Calculated properties

## tetragonal FeIr8 (space group I4/mmm)
v2-sregTM results
electronic density of states near the Fermi level (within about 0.2 eV): 0.953 states/eV per atom
spin polarization near the Fermi level: 11.31 %
largest single-site spin moment (m_max): 2.575 Bohr magnetons

## tetragonal TaHfBa2O6 (space group P4/mmm), biaxial ε∥ = +2%, (110) plane
DFT-HSE06 results
electronic density of states near the Fermi level (within about 0.2 eV): 0.169 states/eV per atom

## tetragonal Al5RhZr (space group P4/mmm), biaxially strained by -2.4% in the (100) plane, cell otherwise fixed
vdW-DF3-opt2 results
electronic density of states near the Fermi level (within about 0.2 eV): 0.320 states/eV per atom
strain-induced change in total energy: 19.31 meV per atom
average in-plane stress (σxx + σyy)/2 (tensile > 0): -7.968 GPa

## rhombohedral Lu2C (space group R-3m)
HISS results
electronic density of states near the Fermi level (within about 0.2 eV): 0.198 states/eV per atom
Fermi velocity averaged over the Fermi surface: 2.042 10⁵ m/s
G_Hill: 54.36 GPa
Hill Young's modulus EH: 133.5 GPa
C11: 211.8 GPa
C12: 46.55 GPa